Computed values

formula; space group; method; plasma frequency [eV]; rms Fermi velocity [×10⁵ m/s]; resistivity times mean free path [×10⁻¹⁶ Ω m²]; lowest plasma frequency [eV]; highest plasma frequency [eV]; resistivity times mean free path along best axis [×10⁻¹⁶ Ω m²]
In5RhLu; No. 123; r2SCAN meta-GGA; 5.02; 8.27; 17.0; 4.15; 5.40; 15.1
Ni4Fe3; No. 139; r2SCAN meta-GGA; 5.91; 4.59; 9.59; 5.90; 5.93; 8.56
SnZn2Ni5; No. 139; r2SCAN meta-GGA; 4.91; 4.93; 10.4; 4.40; 5.79; 7.60
Ga5Cu6Hf3; No. 71; r2SCAN meta-GGA; 3.50; 4.37; 19.0; 2.99; 4.02; 15.2